DFT results

DFT-r2SCAN run on K3SF (Pm-3m) finished: onset of strong absorption (10 per μm) = 4.109 eV, reflectance at 589 nm = 8.988 %, refractive index at 589 nm = 1.856, extinction coefficient at 589 nm = 0.000, refractive index at 193 nm = 1.306, extinction coefficient at 193 nm = 1.412
mBJ run on In₃Ga₄AlP₈ (No. 6) finished: onset of strong absorption (10 per μm) = 3.207 eV, reflectance at 589 nm = 26.46 %, refractive index at 589 nm = 3.119, extinction coefficient at 589 nm = 0.023, refractive index at 193 nm = 1.659, extinction coefficient at 193 nm = 2.828
evGW0@r2SCAN run on AuNCO (No. 6) finished: onset of strong absorption (10 per μm) = 2.053 eV, reflectance at 589 nm = 25.50 %, refractive index at 589 nm = 2.941, extinction coefficient at 589 nm = 0.508, refractive index at 193 nm = 1.966, extinction coefficient at 193 nm = 1.685
DFT-HSE06 run on Lu2NbVO8 (C2), at 3 GPa finished: onset of strong absorption (10 per μm) = 4.545 eV, reflectance at 589 nm = 15.85 %, refractive index at 589 nm = 2.323, extinction coefficient at 589 nm = 0.000, refractive index at 193 nm = 2.819, extinction coefficient at 193 nm = 1.062
LAK run on K2CdGeSe4 (I-4) finished: onset of strong absorption (10 per μm) = 3.055 eV, reflectance at 589 nm = 17.38 %, refractive index at 589 nm = 2.430, extinction coefficient at 589 nm = 0.000, refractive index at 193 nm = 1.772, extinction coefficient at 193 nm = 1.504
r2SCAN+D3(BJ) run on CaSbO₃ (No. 148) finished: onset of strong absorption (10 per μm) = 2.495 eV, reflectance at 589 nm = 20.20 %, refractive index at 589 nm = 2.632, extinction coefficient at 589 nm = 0.000, refractive index at 193 nm = 2.049, extinction coefficient at 193 nm = 1.069
rSCAN run on Sc₂VAsO₈ (No. 38) finished: onset of strong absorption (10 per μm) = 4.196 eV, reflectance at 589 nm = 12.33 %, refractive index at 589 nm = 2.083, extinction coefficient at 589 nm = 0.000, refractive index at 193 nm = 2.189, extinction coefficient at 193 nm = 1.014
DFT-HSE06 run on Ga4Al2N5P (Cm), at 4 GPa finished: onset of strong absorption (10 per μm) = 4.284 eV, reflectance at 589 nm = 17.54 %, refractive index at 589 nm = 2.442, extinction coefficient at 589 nm = 0.005, refractive index at 193 nm = 3.016, extinction coefficient at 193 nm = 1.134
DFT-PBEsol run on Ba₂BiSbO₆ (No. 148) finished: onset of strong absorption (10 per μm) = 2.738 eV, reflectance at 589 nm = 20.04 %, refractive index at 589 nm = 2.621, extinction coefficient at 589 nm = 0.000, refractive index at 193 nm = 2.213, extinction coefficient at 193 nm = 1.111
DFT-PBEsol run on Ca2MgSi2Se7 (P-421m) finished: onset of strong absorption (10 per μm) = 3.020 eV, reflectance at 589 nm = 23.28 %, refractive index at 589 nm = 2.864, extinction coefficient at 589 nm = 0.000, refractive index at 193 nm = 1.877, extinction coefficient at 193 nm = 2.080
DFT-r2SCAN run on K₂Al₂Se₃S (No. 6) finished: onset of strong absorption (10 per μm) = 4.380 eV, reflectance at 589 nm = 11.72 %, refractive index at 589 nm = 2.041, extinction coefficient at 589 nm = 0.000, refractive index at 193 nm = 2.611, extinction coefficient at 193 nm = 1.416
DFT-HSE06 run on Sr₂Ca₂Bi₂Se (No. 139), at a pressure of 2 GPa finished: onset of strong absorption (10 per μm) = 1.613 eV, reflectance at 589 nm = 36.53 %, refractive index at 589 nm = 3.771, extinction coefficient at 589 nm = 1.002, refractive index at 193 nm = 0.983, extinction coefficient at 193 nm = 1.567